DFT results

1. Si(100)-2×1 with the dangling bond of every dimer atom saturated by one F, etch step F2(g) → F (on a further Si and a further Si) + F (on a further Si), with the surface's Si-Si parted (the first reaction of F2 near the Si-O back bond of (*O)2(*SiF)SiF; O inserted in two of its back bonds), 1.18 nm² cell: HSE06-D3(BJ)//r²SCAN+rVV10 (remark: r2SCAN+rVV10 missed its lab check on barriers; another bond may react more easily; the saddle may be that of another motion) activation energy from the adsorbed state 0.04 eV, transition-state energy relative to the separated reactants -0.01 eV, reverse activation energy 5.66 eV, overall barrier height (largest energy of any state relative to any preceding state) 0.04 eV
2. normal-density SiO₂ continuous random network generated by bond switching, reaction Si-O + HF → Si-F + H-O of one molecule with one Si-O bond, at the bond with the lowest transition state found: r²SCAN on r²SCAN+rVV10 geometries (remark: barely checked against measurements; the glass is a bond-switching model; probably about 0.2 eV too low, to judge by coupled cluster on molecules; the attacked bond doesn't fully break) reaction barrier measured from the molecule's most stable state beside the bond 0.62 eV
3. otherwise clean Si(001)-(2×1) with one C substituent in the nearest equivalent top site unbonded to the site, reaction SiH2* → SiH* + H* (decomposition of an adsorbed fragment; the group's H moves to a surface Si atom that is two bonds from its site) bridging the two atoms of one dimer (Si and Si), 2.36 nm² cell: HSE06-D3(BJ)//r²SCAN+rVV10 (remark: r2SCAN+rVV10 missed its lab check on barriers; the path was followed in a higher electronic state) activation energy Ea 1.23 eV, reverse activation energy 1.09 eV
4. adsorbate-free Ge(100)-p(2×2) with tilted Ge–Ge dimers, etch step PF3(g) → F (on 1 Ge) + PF2 (on 1 Ge) (PF3 breaking its P-F bond), 1.28 nm² cell: RPBE//r²SCAN+rVV10 (remark: not checked against measurements; a higher saddle may lie on the way) activation energy from the adsorbed state 0.61 eV, transition-state energy relative to the separated reactants 0.57 eV, reverse activation energy 0.63 eV
5. a-Al₂O₃ with 7.2 OH/nm², etch step *Al + *OH + HCl(g) → *Al-Cl + H2O(g) (HCl turning OH into H2O), 1.11 nm² cell: RPBE//r²SCAN+rVV10 (remark: not checked against measurements; a higher saddle may lie on the way; one patch of a glass that a learned potential made; the saddle covers only a later part of the step; the surface is metastable, as it has a lower form) activation energy referenced to the starting configuration of the path 0.35 eV, transition-state energy relative to the separated reactants -0.06 eV, overall energy barrier, desorption included (largest energy rise from any state to any later state) 0.35 eV
6. H/Si(001)-(2×1), H-covered everywhere but the reaction site, reaction GeH4(g) → GeH3* + H* (dissociative adsorption; GeH3 goes to the Ge atom and H to the Si atom) at the two atoms of one dimer (bare Si and bare Ge), 2.36 nm² cell: HSE06-D3(BJ)//r²SCAN+rVV10 (remark: r2SCAN+rVV10 missed its lab check on barriers) activation energy from the adsorbed state 0.38 eV, transition-state energy relative to the separated reactants -0.09 eV, reverse activation energy 2.25 eV
7. amorphous HfO₂ with 6.7 F/nm², ligand transfer F* + Al(C2H5)3 → C2H5* + AlF(C2H5)2, which hands C2H5 to a top Hf atom (originally bonded to 5 F and 1 O), 1.19 nm² cell: r²SCAN+rVV10 (remark: this method missed its lab check on barriers; a higher saddle may lie on the way; a lower path may exist; one patch of a glass that a learned potential made; the barrier may be largely the molecule's release from another site; the surface is metastable, as it has a lower form) activation energy from the adsorbed state 0.87 eV, transition-state energy relative to the separated reactants -0.77 eV, ETS − E_products(ads) 1.06 eV, overall energy barrier, desorption included (largest energy rise from any state to any later state) 1.94 eV
8. GaAs(110) with OH on every surface Ga and H on every surface As, one per atom, reaction O-H* + HfCl4 → O-HfCl3* + HCl (first ligand exchange), 1.35 nm² cell: HSE06-D3(BJ)//r²SCAN+rVV10 (remark: r2SCAN+rVV10 missed its lab check on barriers) activation energy from the adsorbed state 0.61 eV, transition-state energy relative to the separated reactants -1.24 eV, barrier for the back reaction of the adsorbed products 0.05 eV, overall activation energy, largest rise from any state to a later one, with desorption included 0.77 eV
9. β-Si3N4(0001) with 6.0 OH and 6.0 NH per nm², reaction O-H* + Mo(cht)(CO)3 → O-Mo(CO)3(cht·H)* (Mo(cht)(CO)3 = tricarbonyl(cycloheptatriene)molybdenum), 1.50 nm² cell: optB88-vdW//r²SCAN+rVV10 (remark: r2SCAN+rVV10 missed its lab check on barriers; the slab has a lower form) activation barrier from the adsorbed state 1.28 eV, transition-state energy relative to the separated reactants 0.37 eV
10. hydroxylated wurtzite ZnO(0001), with 5.6 bridging OH per nm², reaction O-H* + RuO4 → O-RuO3(OH)*, 1.08 nm² cell: r²SCAN+rVV10 (remark: this method missed its lab check on barriers; a higher saddle may lie on the way; includes a rearrangement of the surface; the path was followed in a higher electronic state; the polar slab has an unscreened field) activation barrier from the adsorbed state 0.23 eV
11. clean (100) surface of TiN, reaction Ru(dmbd)(CO)3 → Ru(dmbd)(CO)2* + CO* (Ru(dmbd)(CO)3 = tricarbonyl(2,3-dimethylbutadiene)ruthenium) at a full inhibitor layer of acetic acid (bound by AcOH → C2H3O2* + ½ H2; 5.6 per nm²), 1.78 nm² cell: r²SCAN+rVV10 (remark: not checked against measurements; from a constrained structure, not a true saddle; its electronic state is in doubt) activation barrier from the adsorbed state 3.32 eV
12. W native oxide, modeled as a-WO₃ with 4.1 OH/nm², reaction O-H* + Ru(acac)2(CO)2 → O-Ru(acac)(CO)2* + Hacac (Ru(acac)2(CO)2 = bis(acetylacetonato)dicarbonylruthenium), 1.46 nm² cell: rev-vdW-DF2//r²SCAN+rVV10 (remark: r2SCAN+rVV10 missed its lab check on barriers; a higher saddle may lie on the way; one patch of a glass that a learned potential made; the saddle covers only part of the step) activation barrier from the adsorbed state 0.90 eV, transition-state energy relative to the separated reactants -0.15 eV
13. hexagonal-phase La₂O₃(0001) hydroxylated to 10.0 OH groups/nm², reaction O-H* + HfCl4 → O-HfCl3* + HCl, 1.20 nm² cell: HSE06-D3(BJ)//r²SCAN+rVV10 (remark: r2SCAN+rVV10 missed its lab check on barriers; a higher saddle may lie on the way; includes a rearrangement of the surface; other bonds change too; the saddle may be that of another motion; the slab has a lower form; the surface has many forms, and lower ones may exist) activation barrier from the adsorbed state 1.51 eV